DFT results

1. TaTiCo2 (Pmmm), ordered P4/mmm structure: SOGGA density of electronic states g(E) within roughly 0.4 eV on either side of the Fermi level 1.389 states/eV per atom, total energy with respect to the Pmmm-ordered phase 4.699 meV per atom
2. Mg8Pt4Pd2ZnCu (P2/m): DFT (LDA) density of electronic states g(E) within roughly 0.4 eV on either side of the Fermi level 0.340 states/eV per atom